{"compound": "second transition state in the aqueous cleavage of the In-O bond of [In(OH)3-OSi(OH)3]⁻ (a cluster model of a silicate of In) by HCl", "system": "3 further explicit waters, etchant at 1 mol/L, its parts already together, a path on which the metal first binds the new group; at this point: 2 H transfers", "method": "B3LYP-D4/C-PCM", "distance between the central In and the leaving O [Å]": 2.210, "magnitude of the imaginary wavenumber [cm-1]": 325}
{"compound": "Si–Si scission by aqueous N(CH₃)₄⁺/OH⁻ in Si(OH)₃-SiH₃ (Si cluster model)", "system": "3 extra explicit H2O, [preassociated etchant] = 1 M, associative mechanism", "method": "ωB97M-V/SMD//B3LYP-D4", "remark": "this method missed its lab check; the change with temperature is unreliable", "activation free energy at 80 °C (largest rise from the reactants or any earlier minimum) [kJ/mol]": 51.3, "decadic logarithm of the Eyring–Polanyi rate per bond in s⁻¹ at 80 °C with the pre-formed etchant complex at 1 mol dm⁻³": 5.3}
{"compound": "gaseous PtH2⁻", "system": "doublet, anion of: platinum dihydride", "method": "ωB97X-D3(BJ)", "harmonic vibrational frequency of mode 1 of 3 (ascending order) [cm-1]": 633, "harmonic vibrational frequency of mode 2 of 3 (ascending order) [cm-1]": 1769, "harmonic vibrational frequency of mode 3 of 3 (ascending order) [cm-1]": 1991}
{"compound": "zero-bias MIM junction of FE Hf₀.₅Zr₀.₅O₂(001) (Pca2_1) with Mo(110) on both sides", "system": "8 cation planes thick, ordered alloy, bcc Mo strained to fit the film, abrupt single-domain model, polarization counted from cubic fluorite, with Ti in place of all the outermost cations at its top interface, at the bottom electrode", "method": "PBEsol with a finer k-mesh on r2SCAN+rVV10 geometries", "remark": "the same calculation in r2SCAN+rVV10 missed its lab check; includes any change in the interface's bonding", "electron barrier with polarization pointing away from the electrode minus that with it pointing toward the electrode [eV]": 0.22}
{"compound": "amorphous InGaZnO₄", "system": "Ga atom (neighbours O at 1.82, 1.83, 1.98, 1.98 and 2.15 Å; nearest metal In at 3.03 Å; 2.52 Å from the defect) at interstitial H (charge +1; as a hydroxyl; nearest metals Ga at 2.5 Å, In at 2.7 Å, In at 2.8 Å, Ga at 3.1 Å and In at 3.1 Å)", "method": "r2SCAN", "remark": "not checked against measurements; a learned potential made the glass; without the cell's charged background, about 0.2 eV higher per unit of positive charge; with the core hole its sign may differ", "initial-state Ga 1s binding energy relative to the average for gallium in the defect-free film [eV]": 0.19, "initial-state chemical shift of the Ga 1s XPS binding energy from the same atom's defect-free value [eV]": 0.36}
{"compound": "fcc Cu(111) with 5.6 N atoms per nm², deposited at random and annealed", "system": "mean of 2 samples, 89 Å² surface cell", "method": "r2SCAN + Boltzmann transport", "remark": "this method missed its lab check; some of the deposited atoms didn't stay", "fraction of drift momentum lost in surface scattering, 1 - p (0 if specular)": 0.870, "(ρ_film − ρ_0)·t/2 for a thick film with two identical surfaces [μΩ cm nm]": 10.14}
{"compound": "amorphous oxide with a metal composition of In:Ga:Zn = 2:1:1", "system": "O atom (bonded to 2 In and 1 Ga; 3.18 Å from the defect) at an O vacancy holding one H (charge -1; as H on metal; the missing O was bonded to 1 In, 1 Ga and 1 Zn; nearest metals In at 2.2 Å, In at 2.6 Å, Ga at 3.3 Å, Zn at 3.6 Å and Ga at 3.8 Å)", "method": "HSE06 on r2SCAN geometries", "remark": "such values missed their lab check; a learned potential made the glass; it may ionize in a larger cell; metals trap two of the electrons, and in HSE06 such forms are almost never as stable as charge +1; includes a lasting rearrangement of the glass", "electric quadrupole coupling constant C_Q of the O-17 nucleus [MHz]": 4.79}
{"compound": "monoclinic HfO2(001) between Ti3AlC(001) electrodes", "system": "La on Hf's site (2.8 Å into the monoclinic HfO2(001) from the electrode's outer plane; nearest its centre are La at 0.0 Å, O at 2.3 Å and O at 2.3 Å) in a stack", "method": "PBEsol on r2SCAN geometries", "remark": "atoms' shifts narrowly missed their lab check; one small model of the interface; the stack's own moments are left out", "defect-induced Ti 2p BE shift in the initial-state approximation (one atom, 3.3 Å from the defect center) [eV]": -0.14, "defect-induced initial-state Hf 4f binding-energy shift for one atom 3.5 Å from the defect center (lower-valued of 2 site types at that distance) [eV]": -0.20, "defect-induced chemical shift of the hafnium 4f binding energy (initial state, one atom, higher-valued of 2 environments at 3.5 Å from the defect centre) [eV]": -0.03, "defect-induced O 1s BE shift in the initial-state approximation (one atom, 3.5 Å from the defect center) [eV]": 0.07, "change in Hf 4f binding energy on introducing the defect (initial-state model, 2-atom average for the lower-valued of 2 kinds of site 3.7 Å from the defect centre) [eV]": -0.13, "defect-induced chemical shift of the hafnium 4f binding energy (initial state, one atom, higher-valued of 2 environments at 3.7 Å from the defect centre) [eV]": 0.01}
{"compound": "zinc-blende Ge₀.₅Si₀.₅", "space_group": "F4̄3m", "system": "Au replacing Ge", "method": "r2SCAN with HSE06 band edges", "remark": "spin-orbit coupling matters here, and is left out; less sure for a partly filled d or f shell; a charge may not be stable", "E(-1/-2) - E_VBM [eV]": 0.99, "E_CBM - E(-1/-2) [eV]": 0.11}
{"compound": "orthorhombic hafnium rhodium silicide HfRhSi", "space_group": "Pnma", "system": "structure optimized with r2SCAN, axes chosen so that c > a > b", "method": "r2SCAN + Boltzmann transport with a constant mean free path", "remark": "not checked against measurements", "transverse orbital magnetoresistance Δρ/ρ at Bλ = 100 T nm (averaged over three axes) [%]": 1.1, "transverse orbital magnetoresistance Δρ/ρ at Bλ = 1000 T nm (averaged over three axes) [%]": 32, "longitudinal orbital MR ratio [ρ(B) − ρ(0)]/ρ(0) at Bℓ = 100 T nm, three-axis mean [%]": 0.57, "longitudinal orbital MR ratio [ρ(B) − ρ(0)]/ρ(0) at Bℓ = 1000 T nm, three-axis mean [%]": 15}
{"compound": "bond scission of adsorbed SiHF that gives SiF* and H* on molybdenum (321)", "method": "harmonic transition-state theory on optB88-vdW//rev-vdW-DF2", "remark": "the same calculation in rev-vdW-DF2 missed its lab check on barriers", "base-10 logarithm of the forward reaction rate constant in s⁻¹ at 200 °C": 12.9, "base-10 logarithm of the forward reaction rate constant in s⁻¹ at 300 °C": 13.0, "base-10 logarithm of the forward reaction rate constant in s⁻¹ at 400 °C": 13.0, "log10 of the reverse rate constant in s⁻¹ at 300 °C, per site at unit coverages": 8.4}
{"compound": "an extra Ir atom in amorphous Ir45Ta55", "system": "relaxed from the largest voids, mean over sites", "method": "PBEsol on r2SCAN geometries", "remark": "not checked against measurements; a learned potential made the glass", "E_sol (ref. bulk Ir) [eV]": -0.56, "solution energy at the saddle point of the lowest-barrier hop, relative to bulk Ir [eV]": 1.04}
{"compound": "cubic Ta", "space_group": "Im3̄m", "system": "freestanding (100) thin film (t = 1.82 nm), d = 11 ML, current parallel to [001], T = 300 K", "method": "r2SCAN", "remark": "not checked against measurements", "G_ball/W [G₀/nm]": 28.5, "conductance per unit cross-section in the ballistic limit [×10¹⁵ S/m²]": 1.21, "per-area ballistic conductance ratio (G/A)/(G/A)_bulk": 0.690, "σ/σ_bulk (same constant τ)": 0.568}
{"compound": "dehydrated amorphous SiO₂ with 1.4 free OH groups per nm² and strained, exposed Si atoms", "system": "reaction GeCl4 → GeCl3* + Cl*, 1.45 nm² periodic slab model", "method": "rev-vdW-DF2//r2SCAN+rVV10", "remark": "r2SCAN+rVV10 missed its lab check on barriers; one patch of a glass that a learned potential made; the slab has a lower form", "E_TS − E_IS, with the adsorbed state as initial state (IS) [eV]": 0.50, "apparent barrier (transition state vs. separated reactants) [eV]": 0.01}
{"compound": "reaction H2* → 2 H* on Ru(0001) precovered with 2.9 tmm per nm²", "system": "1.02 nm² cell, tmm: trimethylenemethane", "method": "harmonic transition-state theory on RPBE//rev-vdW-DF2", "log10 of the reverse rate constant in s⁻¹ at 300 °C, per site at unit coverages": 8.7, "log10 of the reactive sticking coefficient at 300 °C, neglecting site blocking by the layer": -3.1}
{"compound": "polar Pca2₁ phase of Hf₀.₅Zr₀.₅O₂ with 6.25 cat.% Eu and compensating vacancies on 1.56% of O sites", "system": "unstressed, disorder represented by a single Hf₁₅Zr₁₅Eu₂O₆₃ quasirandom cell", "method": "r2SCAN+rVV10", "mass density ρ [g/cc]": 8.184, "effective IR-active phonon frequency [cm-1]": 301}
{"compound": "Ga-As hydrolysis step in acidic wet etching of GaAs (modeled by the Ga(OH)₂(H₂O)-AsH₂ cluster) with aqueous H₃O⁺", "system": "hydrolytic pathway, 1 M etchant, 2 added explicit waters", "method": "PBE0-D3(BJ)/SMD//B3LYP-D4", "remark": "this method missed its lab check; in ωB97M-V/SMD it lies below a neighboring minimum, so is no barrier from that side; includes the metal's uptake of water; the metal may hold too few waters", "ΔG‡(TS2) with respect to the separated reactants for Ga–As bond scission at 25 °C [kJ/mol]": 6.2}
{"compound": "amorphous In-Ga-Zn oxide (In:Ga:Zn = 3:1:2)", "system": "Ga atom (with a share of the trapped electrons; neighbours O at 1.86, 1.87 and 1.90 Å; nearest metal In at 2.57 Å; 1.85 Å from the defect) at an O vacancy holding one H (charge -1; as H on metal; the missing O was bonded to 2 In, 1 Ga and 1 Zn; nearest metals Ga at 1.9 Å, Zn at 1.9 Å, In at 2.1 Å, In at 2.3 Å and In at 3.7 Å)", "method": "r2SCAN ΔSCF", "remark": "not checked against measurements; a learned potential made the glass; metals trap two of the electrons, and in HSE06 such forms are almost never as stable as charge +1; without the cell's charged background, about 0.2 eV higher per unit of positive charge", "Ga 2p binding energy relative to the average for gallium in the defect-free film [eV]": -0.42}
{"compound": "O-deficient site (V_O) with 2 H added, close to the a-SiO₂/a-InGaZnO₄ interface", "system": "a-SiO₂ side of interface 1, d = 0.3 Å", "method": "r2SCAN", "remark": "one site in one model; not checked against measurements", "E_bind(2 H) referenced to free atoms, positive for binding, q = +1 for both initial and final states [eV]": 3.86, "E_bind(2 H) referenced to free atoms, positive for binding, q = 0 for both initial and final states [eV]": 5.20}
{"compound": "Si-C bond breaking by HF in the water-solvated Si(OSiH₃)₃-CH₃ cluster model of a low-permittivity organosilicate", "system": "3 more waters included explicitly, 1 mol dm⁻³ etchant, proceeds directly with no adduct", "method": "LC-ωPBE-D3(BJ)/SMD//B3LYP-D4", "remark": "this method missed its lab check", "Gibbs free energy of the reactant complex relative to the separated reactants at 25 °C [kJ/mol]": 30.8, "Gibbs energy of the transition state relative to the separated reactants (Si-F forms, Si-C breaks and 4 H transfers, 25 °C) [kJ/mol]": 178.4, "product-complex free energy at 25 °C, referenced to the free reactants [kJ/mol]": -62.1}
{"compound": "Si-I", "system": "substitutional C impurity adjacent to a substitutional Sn impurity, charge 0, C3v symmetry, atom: the defect's C, with 3 Si and 1 Sn as neighbours", "method": "r2SCAN", "ω_E (stiffest axis, all other atoms clamped) [cm-1]": 585, "middle principal Einstein frequency of the atom with the rest of the lattice held fixed [cm-1]": 581, "Einstein wavenumber along the softest principal axis (all other atoms fixed) [cm-1]": 522}
{"compound": "interstitial H near the interface of amorphous Al2O3 on β-Ga2O3(-201)", "system": "0.0 Å into the β-Ga2O3 from interface 2, bonded to 1 O at charge +1, bonded to 1 Ga at charge -1", "method": "HISS", "remark": "one site in one model; shallow levels aren't counted; its depth differs with its charge", "stable charge with the Fermi level at the VBM of β-Ga2O3 [e]": 1, "stable charge with the Fermi level at the CBM of β-Ga2O3 [e]": -1}
{"compound": "Ti(HF)(NH)F₃* on N/Ti-terminated TiN(100)", "method": "rev-vdW-DF2", "remark": "this method missed its lab check; some starts fell apart, so it may be short-lived", "formation energy referenced to solid Ti and gas-phase HF, NH₃ and H₂ [eV]": -7.94}
{"compound": "a free-standing (110) film of 8 cation layers cut from polar orthorhombic (Pca21) HfO2", "system": "polar axis c, at +1.5% biaxial strain, bare", "method": "r2SCAN+rVV10", "remark": "not checked against measurements", "specific surface energy (mean of both faces, relative to the equally strained crystal) [J m⁻²]": 1.98, "energy above the unstrained bulk P21/c phase [meV per cation]": 647.8, "bulk energy difference ΔE (equally strained parent crystal minus unstrained monoclinic P21/c) [meV per cation]": 65.8, "absolute value of the vacuum-level discontinuity across the film [eV]": 0.00}
{"compound": "amorphous Ga-Zn oxide (Ga:Zn = 1:5)", "system": "Zn atom (bonded to 5 O; 3.35 Å from the defect) at an O vacancy holding one H (charge -1; as H on metal; the missing O was bonded to 1 Ga and 2 Zn; nearest metals Zn at 1.8 Å, Zn at 2.1 Å, Zn at 2.7 Å, Zn at 2.7 Å and Ga at 2.9 Å)", "method": "LAK on r2SCAN geometries", "remark": "such values missed their lab check; a learned potential made the glass; metals trap two of the electrons, and in HSE06 such forms are almost never as stable as charge +1", "nuclear quadrupole coupling constant C_Q of ⁶⁷Zn [MHz]": 22.0}
{"compound": "In-Ga-O in the amorphous phase (In:Ga at. ratio 2:1)", "system": "In atom (neighbours O at 2.02, 2.08, 2.09, 2.11 and 2.20 Å; nearest metal In at 3.08 Å; 5.28 Å from the defect) at an O vacancy (charge +1; the missing O was bonded to 2 In and 2 Ga; nearest metals Ga at 1.8 Å, In at 2.5 Å, Ga at 2.6 Å, In at 2.8 Å and Ga at 3.4 Å)", "method": "HSE06 on r2SCAN geometries", "remark": "a learned potential made the glass; it may ionize in a larger cell; this form is never the stable one in HSE06", "spin-up minus spin-down s-electron count in the atomic PAW sphere [electrons]": 0.005, "on-site p spin magnetisation within the PAW radius [electrons]": 0.004, "d component of the site-projected spin magnetisation (PAW sphere) [electrons]": 0.001}
{"compound": "gas-phase ion-pair formation e⁻ + AlH3(py) → AlH3⁻ + pyridine⁺ + e⁻", "system": "py: pyridine", "method": "CCSD(T)//ωB97X-D3(BJ)", "remark": "not checked against measurements", "E_th (thermochemical, 0 K) [eV]": 10.09}
{"compound": "alpha-Al₂O₃", "space_group": "R3̄c", "system": "Sb replacing Al, q = +1, S = 1/2, approximately C3 symmetry", "method": "PBEsol on HSE06 geometries", "remark": "this charge is never the stable one", "total spin population on the Al atoms [electrons]": 0.01, "total spin population on the O atoms [electrons]": 0.68, "total spin population on the Sb atoms [electrons]": 0.31}
{"compound": "amorphous oxide with a metal composition of In:Ga:Zn = 2:2:1", "system": "O atom (bonded to 4 In at 2.13 to 2.23 Å), quenched structure 5, no defects", "method": "HSE06 on r2SCAN geometries", "remark": "such values missed their lab check; a learned potential made the glass", "electric quadrupole coupling constant C_Q of the O-17 nucleus [MHz]": 2.62}
{"compound": "threefold-coordinated Si with two O and one Si neighbours and an unpaired dangling bond, near the SiO₂/Si(110) interface", "system": "1.4 Å into the amorphous SiO2 from interface 1, total charge 0, reaction: Si• + NH3 → Si-NH2 + H", "method": "HSE06", "remark": "one path at one site in one model; the released atom ends up bonded, not free; an end point may not be fully relaxed; more than one step, with one saddle converged; not checked against measurements", "barrier for the forward reaction [eV]": 0.21}
{"compound": "gas-phase reaction e + Ni(CO)₃(PH₃) → PH₃⁺ + Ni(CO)₃ + 2e", "method": "r2SCAN-D4//ωB97X-D3(BJ)", "remark": "not checked against measurements", "E_th (thermochemical, 0 K) [eV]": 10.80}
{"compound": "wurtzite GaN", "system": "Mo replacing Ga, charge +3, defect conc. 1E20 cm-3, w/o free-carrier scattering", "method": "r2SCAN + T-matrix and Boltzmann transport", "remark": "this method missed its lab check on dopants that give free carriers; the defect's scattering is probably a little low", "mean phonon scattering rate at 1 THz due solely to defect-induced IFC changes [ns⁻¹]": 0.058, "mean phonon scattering rate at 1.5 THz due solely to defect-induced IFC changes [ns⁻¹]": 0.31, "mean phonon scattering rate at 2 THz due solely to defect-induced IFC changes [ns⁻¹]": 1.0, "mean phonon scattering rate at 3 THz due solely to defect-induced IFC changes [ns⁻¹]": 6.3, "mean phonon scattering rate at 4 THz due solely to defect-induced IFC changes [ns⁻¹]": 34, "mean phonon scattering rate at 6 THz due solely to defect-induced IFC changes [ns⁻¹]": 87}